Calculated properties

DFT (PBEsol) predicts that the orthorhombic Ag2CdSiSe2Te2(110) surface (space group Fmm2) (9.1 Å film) has an ionization energy of 5.3 eV. DFT (r2SCAN) predicts that the (110) surface of Ga2PSb (space group I-42d) (4.1 Å film) has an ionization energy of 5.4 eV. HISS+SOC predicts that a sheet of monoclinic CuSe2Cl (space group P2_1/c) (1 layer) has an ionization energy of 6.8 eV. DFT (PBEsol) predicts that the rhombohedral KScSe2(11-20) surface (space group R-3m) (7.9 Å film) has an ionization energy of 4.6 eV. r2SCAN+SOC predicts that the tetragonal Cs2MgBr4(100) surface (space group I4/mmm) (10.7 Å film) has an ionization energy of 5.6 eV. DFT (LDA) gives the (10-10) surface of trigonal cesium hexachlorostannate(IV) (space group P-3m1) (12.5 Å film) an ionization energy of 6.3 eV. r2SCAN+D4 gives the orthorhombic rubidium pentafluoroantimonate(001) surface (space group Cmcm) (10.2 Å film) an ionization energy of 6.4 eV. HSEsol gives the orthorhombic MgInBr3(010) surface (space group Pnma) (5.9 Å film) an ionization energy of 6.8 eV. hybrid DFT (HSE06) predicts that the monoclinic Sr3In2As4(010) surface (space group C2/m) (8.7 Å film) has an ionization energy of 4.0 eV. DFT (r2SCAN) predicts that the trigonal RbGaPH(11-20) surface (space group P3m1) (7.9 Å film) has an ionization energy of 3.8 eV. hybrid DFT (HSE06) gives the (110) surface of Mg2CdN2 (space group I4/mmm) (8.8 Å film) an ionization energy of 4.7 eV. DFT (r2SCAN) predicts that the (11-20) surface of MgZnS2 (space group P3m1) (7.8 Å film) has an ionization energy of 6.5 eV.